First-principles data

At the HSE06 ΔSCF on r²SCAN geometries level, the complex formed by Al at the Ga position and Ca at the Ga position (AlGa–CaGa) in monoclinic Ga₂O₃ (charge -1, on the Ga site with 6 O at 1.94 to 2.07 Å, atom: O with 1 Ga at 1.80 Å, 1 Al at 1.82 Å and 1 Ca at 2.21 Å, 1.8 Å from the defect) (remark: such values missed their lab check) shows a core-level O 1s binding-energy shift (relative to the same site in the perfect crystal) of -1.12 eV and a core-level O 1s binding-energy shift (relative to the mean over O's sites in the perfect crystal) of -1.35 eV.
According to r²SCAN+rVV10, an O vacancy near the interface of an amorphous HfO₂ layer on a MoS₂ monolayer (4-coordinate site (bonded to Hf) in a-HfO₂, 3.0 Å away from interface 2, electron chemical potential at the single-layer MoS₂ VBM, O₂ molecules as reservoir) (remark: one site in one model; a lower electronic state wasn't relaxed; not checked against measurements) has a formation energy (charge 0) of 6.57 eV.
According to HSE06, Ti at an interstitial site (Tiᵢ) in orthorhombic Sb₂Se₃ [#62] (remark: this charge state isn't settled) has a distance from the Ti atom to its nearest neighbour, Se (charge +4) of 2.38 Å, a distance from the Ti atom to its nearest neighbour, Se (charge +3) of 2.45 Å, a distance from the Ti atom to its nearest neighbour, Se (charge +2) of 2.58 Å and a distance from the Ti atom to its nearest neighbour, Se (charge -1) of 2.38 Å.
According to PBEsol ΔSCF on r²SCAN+rVV10 geometries, a Si atom (in C3H9Si; bonded to 3 C, and to F of the surface) of reacted SiMe3Cl (split into C3H9FSi (with F from the slab, with no bond to the surface) and Cl (on In)) on fluorinated (111) surface of cubic bixbyite In₂O₃ with 3.4 bridging F atoms per nm² (surface concentration Γ = 0.56 nm⁻²) (remark: its lab check passed, but had no case like this; other products may be lower) has a core-level Si 2p3/2 binding energy (from the vacuum level of the adsorbate-free surface, calibrated to one measured line) of 107.08 eV.
According to r2SCAN, one additional B atom incorporated in an amorphous Ru₅₀Ta₅₀ matrix (in one cell, at the most stable site, with nearby atoms Ru 2.11, Ru 2.14, Ru 2.19, Ru 2.31, Ta 2.37, Ta 2.46, Ta 2.55, Ta 2.80 Å away) (remark: a learned potential made the glass) has a Bader charge of B of -0.59 e, a rough partial volume of B of 5.4 Å³ and a largest displacement of a host atom (one of Ru) of 0.47 Å.
According to HSE06, the complex formed by Ti at the Si position and H at an interstitial site (Ti(Si)–Hᵢ) in 4H-CSi (most favourable atomic arrangement for each defect charge) (remark: not checked against measurements) has a lowest principal value of the elastic dipole (positive if it expands the crystal) (charge +1, Fermi level at the valence band top) of 5.7 eV, a middle principal value of the elastic dipole (positive if it expands the crystal) (charge +1, Fermi level at the valence band top) of 17.2 eV and a highest principal value of the elastic dipole (positive if it expands the crystal) (charge +1, Fermi level at the valence band top) of 17.5 eV.
At the LAK on r²SCAN geometries level, an O atom (bonded to 1 Ga and 2 Zn at 1.82 to 1.94 Å) in amorphous Ga-Zn mixed oxide with a molar Ga-to-Zn ratio of 1:2 (quenched structure 3, no defects) (remark: such values missed their lab check; a learned potential made the glass) shows a quadrupole coupling C_Q of ¹⁷O of 2.96 MHz.
At the RPBE//r²SCAN+rVV10 level, the removal of one surface atom as GaF3(g) on GaAs(110) slab, initially bare, with F surface coverage of 3.0 atoms per square nanometre (cell area 1.35 nm²) (remark: not checked against measurements; a rebuilt layer, which a real surface needn't reach; an upper bound) shows a removal energy (at the easiest site found, with any ligands taken from the surface) of 3.58 eV.
At the r2SCAN level, an In vacancy in the interface region of HfO₂ on In-terminated InAs(001) (6.7 Å into the InAs from interface 2, the lower cation-terminated (001) face of InAs against HfO2, at a site bonded to 4 As) (remark: one site in one model; a broken-symmetry spin state; the same calculation in HSE06 missed its lab check) shows an effective correlation energy U (charge -2) of 0.34 eV.
At the PBEsol ΔSCF on HSE06 geometries level, an added P atom (bonded to 3 Si at 2.29 to 2.31 Å; 0.6 Å into the Si from the interface) at a Si dangling bond (backed by three Si, a model of the Pb1 centre) with P in place of the Si (charge 0; 0.6 Å into the Si from the interface) in a stack of SiO₂ on (001)-oriented Si (remark: atoms' shifts narrowly missed their lab check; one small model of the interface) shows a core-level P 2p3/2 binding energy (from the valence band maximum of Si, calibrated to one measured line) of 128.89 eV.
According to r2SCAN, an In atom (neighbours O at 2.10, 2.10, 2.15, 2.27, 2.34 and 2.34 Å; nearest metal Zn at 2.89 Å; 3.76 Å from the defect) at interstitial H (charge +1; as a hydroxyl; nearest metals Zn at 2.5 Å, Ga at 2.5 Å, Zn at 2.5 Å, In at 2.7 Å and In at 2.7 Å) in amorphous 2:1:2 indium-gallium-zinc oxide (remark: such values missed their lab check, which had only other elements; a learned potential made the glass; includes a lasting rearrangement of the glass) has a quadrupole coupling C_Q of ¹¹⁵In of -275 MHz and a field-gradient asymmetry η of 0.60.
According to r2SCAN, Ga diffusion via vacancies in CMo [#187] (Mo-substitutional, in a pair with V_Mo, rich limits at Δμi = 0 or zero vacancy formation energy, whichever is reached first, without other compounds) (remark: this method missed its lab check; diffusion in real samples may be far faster) has an activation energy of diffusion with equilibrium vacancies (Mo-rich) of 8.10 eV and an activation energy of diffusion with equilibrium vacancies (C-rich) of 7.67 eV.
At the r²SCAN+rVV10 level, the etch step (*Si)SiF3 + H2O(g) → *SiH + SiF3(OH)(g) (H2O breaking the last Si-Si back bond; once the site has reacted with 2 F2) on Si(110), with one F on each top Si atom (1.25 nm² cell) (remark: may include the relief of strain in an etched pit) shows a change in the cell's outward dipole (after the step, with any gaseous product gone, from the surface before the step) of 0.05 e Å.
At the TASK level, an O vacancy near the interface of SiO2 on the polar faces of Al0.25Ga0.75N (4.7 Å into the amorphous SiO2 from interface 2, the N face, (000-1), of Al0.25Ga0.75N against SiO2, at a site bonded to 2 Si) (remark: one site in one model; a metastable level in HSE06; its rebonding leaves an atom further out short of a bond; the same calculation in HSE06 missed its lab check) shows a transition level above valence band of Al0.25Ga0.75N (+2/+1) of 1.89 eV and a transition level above valence band of Al0.25Ga0.75N (+1/0) of 0.66 eV.
According to PBEsol, LiO₃Ta [#161] (LiNbO₃ structure, (11-20) biaxial tension, equal in-plane strains, zero out-of-plane normal stress) (remark: the structure may change to another form before the highest stress; past the first instability in r2SCAN) has a mean in-plane true stress (at 17% biaxial strain) of 15.8 GPa and a mean in-plane true stress (at 18% biaxial strain) of 13.4 GPa.
According to G0W0@ωB97X-D3(BJ)//ωB97X-D3(BJ), gaseous MgEt2 (name: diethylmagnesium) has a binding energy of occupied level 1 (counted from the highest, with levels of like energy grouped) of 8.3 eV.
According to r2SCAN, Co in place of Si at the coincidence-lattice heterointerface of C54 TiSi₂(001) and Si-terminated 3C-SiC(111) (Si-site substitutional, d = 3.2 Å from the interface plane, solute density 1 per 0.59 nm², commensurate at 3:7 surface cells, rotated through 10.7°, SiC lattice strained by 1.6% and 1%, axes labelled so a < b < c) (remark: not checked against measurements; an idealized interface, with no sites tried inside the SiC) has a segregation energy from a substitutional site in bulk TiSi2 (negative if bound) of -1.43 eV.
At the RPBE ΔSCF on r²SCAN+rVV10 geometries level, a surface W atom (bonded to 10 W, and to 2 Cl of the adsorbate; 0.1 Å above the adsorbate-free surface's top heavy atom) beside reacted InCl3 (split into In (on W) and 3 × Cl (on W)) on bare W(110) (coverage 0.88 per nm²) (remark: its lab check passed, but had no case like this; other products may be lower) shows a core-level W 4f7/2 binding energy (from the Fermi level, calibrated to one measured line) of 31.37 eV and a core-level W 4f7/2 binding-energy shift (relative to the substrate's own line) of -0.02 eV.
At the PBE0-D3(BJ)/SMD//B3LYP-D4 with 12 explicit outer waters level, the aqueous equilibrium [AsO2(H3SiO4)(OH)]⁻ ⇌ [AsO3(H3SiO4)]²⁻ + H⁺ (ligand, in any protonation state: silicate) (remark: the same calculation in ωB97M-V/SMD missed its lab check; the method's mean absolute error on like measurements is 2.2 log units) shows a pKa at 25 °C of 4.8.
According to DD-PBE0 on HSE06 geometries, the complex formed by Ge at the Si position and Hf at the Si position (GeSi–HfSi) in β-N₄Si₃ (charge -1, spin 1/2, about C1 symmetry, nucleus: Si with 4 N at 1.68 to 1.78 Å, 2.89 Å from the atom with the most spin, the higher in isotropic coupling's size of 2 such) (remark: this charge is never the stable one) has a net spin on the atom (in its Voronoi cell) of 0.111 electrons.
At the HSE06 ΔSCF on r²SCAN geometries level, a Zn atom (neighbours O at 1.94, 2.01 and 2.05 Å; H at 1.64 Å; nearest metal In at 3.10 Å; 1.64 Å from the defect) at an O vacancy with one H 4.0 Å away (charge -1; as H on metal; the missing O was bonded to 2 In and 2 Zn; the metals nearest to the vacant site are Ga at 1.6 Å, In at 1.6 Å, Zn at 2.1 Å, Ga at 3.2 Å and Zn at 3.4 Å) in amorphous 3:1:1 indium-gallium-zinc oxide (remark: not checked against measurements; a learned potential made the glass; it may ionize in a larger cell; metals trap two of the electrons, and in HSE06 such forms are almost never as stable as charge +1; without the cell's charged background, about 0.2 eV higher per unit of positive charge) shows a core-level Zn 2p binding-energy shift (relative to its element's mean in the defect-free film) of -0.21 eV.
At the r²SCAN+rVV10//rev-vdW-DF2 level, Ir(C2H4)2(acac) adsorbed on Ir(111) precovered with 15.5 Zn per nm² (1.61 nm² cell, acac: acetylacetonate) (remark: the same calculation in rev-vdW-DF2 missed its lab check on clean surfaces) shows an adsorption energy (negative if bound) of -1.04 eV.
At the PBEsol on rescaled r²SCAN geometries level, S at a vacancy trap on the N sublattice of NW [#221] (remark: not checked against measurements; the lowest interstitial has a host atom off its site, which may take a high barrier to reach; in the undisturbed crystal it would dissolve less, bind to vacancies more strongly and perhaps move faster) shows a log10 of the vacancies per host atom needed to trap half of the S (100 °C) of -46.7, a log10 of the vacancies per host atom needed to trap half of the S (400 °C) of -25.8 and a log10 of the vacancies per host atom needed to trap half of the S (800 °C) of -16.0.
According to harmonic transition-state theory on optB88-vdW//rev-vdW-DF2, the AlH(CH₃)₂* + CuCl* → AlH(CH₃)₂Cl* + Cu* reaction on the θ phase of CuAl₂, (101) surface, Al/Cu-terminated (remark: the same calculation in rev-vdW-DF2 missed its lab check on barriers; a bond is so stretched that an adsorbate may be little more than its pieces; further bonds break past the saddle) has a log10 of the backward rate constant in s⁻¹ (300 °C, per site at unit coverages) of 9.7.